Computed values

## cubic TlCoCr2 in Fm-3m
SevenNet-l3i5 (machine-learned potential) results
Hill shear modulus: 30.89 GPa
E_VRH: 86.79 GPa
elastic tensor component C11: 188.9 GPa
elastic tensor component C12: 133.9 GPa
elastic tensor component C44: 33.36 GPa
Poisson's ratio (Hill): 0.405

## zinc-blende aluminum antimonide, (111) biaxial strain, ε = +1%
GGA-PBEsol results
remark: doubtful
effective mass of electrons: 0.16 mₑ
experiment: unstrained AlSb (zincblende, F-43m): electron mass 0.39 m_e (X minimum)

## Nb2Mo2Se7Te in P3m1
GFN1-xTB (tight binding) results
remark: without LO-TO splitting
maximum zone-center phonon frequency (no LO-TO splitting): 293 cm-1

## tetragonal AlMn3 in I4/mmm
revPBE results
cell volume per atom: 13.1 Å^3/atom

## tetragonal TiCuRbN2 in P-4m2
LDA results
calculated minimum direct band gap: 1.217 eV

## trigonal Sn5C3Ge2 in P3m1
GGA-PBE results
ΔHf: 0.64 eV/atom

## In2TeS in Fmmm, +2.4% shear strain between [100] and [010]
GGA-PBE results
energy difference ΔE with respect to the unstrained lattice: 0.416 meV/atom
tangential stress: 0.176 GPa

## orthorhombic Ni2FeCr in Pmmm, (001) plane strained biaxially by +1.6%, remaining dimensions unchanged
GGA-PBE results
mean distance to the closest neighbouring atom: 2.479 Å
shortest Ni–neighbor distance in the first coordination shell: 2.475 Å
maximum first-shell bond length around nickel: 2.568 Å